Calculated properties

Q: What does HSE06+D3(BJ) give for monoclinic As2SSe2 [#12]?
A: The R(589 nm) is 44.03 %, the refractive index at 589 nm is 4.613, the Im(ñ) at 589 nm is 1.208, the refractive index at 193 nm is 1.296 and the Im(ñ) at 193 nm is 2.104.
Experiment gives As2SSe2 (amorphous) a refractive index of 2.7 (at 1550 nm).

Task: estimate the r2SCAN result for hexagonal MnNi7 [#187].
Answer: R(589 nm) 64.37 %, refractive index at 589 nm 2.309, Im(ñ) at 589 nm 3.870, refractive index at 193 nm 0.854 and Im(ñ) at 193 nm 1.919

Task: estimate the PBEsol result for tetragonal AgCuHgSe4Si [#82].
Answer: R(589 nm) 29.23 %, refractive index at 589 nm 3.009, Im(ñ) at 589 nm 0.967, refractive index at 193 nm 1.947 and Im(ñ) at 193 nm 1.881

Task: estimate the PBEsol result for tetragonal Al3Co3Ni2Ti2 [#99] (under 8 GPa pressure).
Answer: R(589 nm) 49.99 %, refractive index at 589 nm 3.096, Im(ñ) at 589 nm 2.826, refractive index at 193 nm 1.601 and Im(ñ) at 193 nm 2.266

Q: What does PBEsol give for rhombohedral Bi2KO6Ru [#146] (ε_biax = -3.6% in the (0001) plane)?
A: The R(589 nm) is 20.54 %, the refractive index at 589 nm is 2.330, the Im(ñ) at 589 nm is 0.801, the refractive index at 193 nm is 1.959 and the Im(ñ) at 193 nm is 1.756.

Q: What does r2SCAN give for trigonal Al2AsGa2N3 [#156]?
A: The R(589 nm) is 13.14 %, the refractive index at 589 nm is 2.074, the Im(ñ) at 589 nm is 0.321, the refractive index at 193 nm is 2.198 and the Im(ñ) at 193 nm is 1.779.

Q: What does r2SCAN give for monoclinic B2Ni3Pt2 [#12] (under 4.5 GPa pressure)?
A: The R(589 nm) is 59.28 %, the refractive index at 589 nm is 2.564, the Im(ñ) at 589 nm is 3.533, the refractive index at 193 nm is 1.860 and the Im(ñ) at 193 nm is 1.667.

Q: What does TASK give for PtCu3 [Pmm2] (-2% uniaxial strain along [010])?
A: The R(589 nm) is 62.02 %, the refractive index at 589 nm is 2.508, the Im(ñ) at 589 nm is 3.756, the refractive index at 193 nm is 1.406 and the Im(ñ) at 193 nm is 1.722.

Q: What does LAK give for simple cubic BaBiO3 (under 2 GPa pressure)?
A: The R(589 nm) is 1.496 %, the refractive index at 589 nm is 1.252, the Im(ñ) at 589 nm is 0.112, the refractive index at 193 nm is 2.322 and the Im(ñ) at 193 nm is 0.785.

Q: What does r2SCAN give for tetragonal MgMn2Rh3 [#123]?
A: The R(589 nm) is 57.98 %, the Im(ñ) at 589 nm is 3.333, the refractive index at 193 nm is 0.864 and the Im(ñ) at 193 nm is 1.952.

Task: estimate the PBEsol result for tetragonal Co5MgV4 [#123].
Answer: R(589 nm) 59.93 %

Task: estimate the SCAN result for In [I4/mmm] (+3% uniaxial strain along [001]).
Answer: R(589 nm) 87.75 %, refractive index at 589 nm 1.310, Im(ñ) at 589 nm 6.118, refractive index at 193 nm 0.142 and Im(ñ) at 193 nm 1.835
In experiments on unstrained In (I4/mmm), the refractive index is 1.83 (at 1050 nm, 298 K).